{"formula": "Si", "sg": "#227", "case": "Ni_Si at the 60° perfect dislocation, Burgers vector 1/2⟨110⟩, line along ⟨110⟩, glide plane (111), core structure: glide set, with a 5/7 ring and its core atoms paired along the line, one defect per 15.4 Å of line", "xc": "HSE06 on r2SCAN geometries", "remark": "the same calculation in r2SCAN missed its lab check", "binding energy to the dislocation (positive if they attract, Fermi level at mid-gap, charge 0 at the core and -1 in the bulk) [eV]": 2.22, "binding energy to the dislocation (positive if they attract, charge 0) [eV]": 2.22}
{"formula": "SiC", "sg": "#216", "case": "C-site B impurity at the Lomer edge dislocation with Si core, Burgers vector 1/2⟨110⟩, line along ⟨110⟩, glide plane (001), core structure: 5/7 ring, one defect per 12.3 Å of line", "xc": "dielectric-dependent r2SCAN hybrid on r2SCAN geometries", "remark": "the same calculation in r2SCAN missed its lab check in Si; the crystal between the cell's cores is strongly sheared", "binding energy to the dislocation (positive if they attract, charge -1) [eV]": 1.68}
{"formula": "InP", "sg": "F-43m", "case": "interstitial F at the P core of the 30° Shockley partial, Burgers vector 1/6⟨112⟩, line along ⟨110⟩, glide plane (111), core structure: glide set, with its core atoms paired along the line, one defect per 16.7 Å of line", "xc": "r²SCAN", "remark": "this method missed its lab check in Si; includes the potential of a charged line, which depends on the cell", "binding energy to the dislocation (positive if they attract, charge -1) [eV]": 0.77}
{"formula": "GaSb", "sg": "#216", "case": "copper interstitial at the Sb-core 30-degree Shockley partial, Burgers vector 1/6⟨112⟩, line along ⟨110⟩, glide plane (111), core structure: glide set, with its core atoms paired along the line, one defect per 17.3 Å of line", "xc": "r²SCAN", "remark": "this method missed its lab check in Si; includes the potential of a charged line, which depends on the cell", "binding energy to the dislocation (positive if they attract, Fermi level at mid-gap, charge -1 at the core and +1 in the bulk) [eV]": 0.90}